According to r2SCAN on r2SCAN+rVV10 geometries, a C atom (in C6H19N3OTa; bonded to 3 H and N; one of 6 alike) of the adsorbed product of the step O-Ta(NMe2)4* + H2O → O-Ta(NMe2)3(OH)* + HNMe2 (earlier: Ta(NMe2)5 binds at O-H and loses NMe2 as HNMe2) on α-cristobalite SiO2(101) with 4.9 single silanols per nm² (coverage 0.61 per nm²) (remark: the product may have lower forms) has a Bader charge of C (ground state) of 0.35 e, a Bader charge of C (with the core hole, counting its charge) of -0.75 e, an adsorbate's gain of Bader electrons with the core hole (which overstates the charge transfer) of 0.09 and a range of the initial-state C 1s shifts over the like atoms (highest less lowest) of 0.50 eV.
At the r2SCAN on r2SCAN+rVV10 geometries level, a C atom (in C13H17HfO; bonded to 3 H and C; C-C 1.49 Å) of reacted Hf(MeCp)2Me(OMe) (split into C13H17HfO (on Ru) and CH3 (on Ru)) on bare Ru(0001) surface (θ = 0.63 nm⁻²) (remark: other products may be lower) shows a Bader charge of C (ground state) of 0.06 e, a Bader charge of C (with the core hole, counting its charge) of -1.13 e and an adsorbate's gain of Bader electrons with the core hole (which overstates the charge transfer) of 0.54.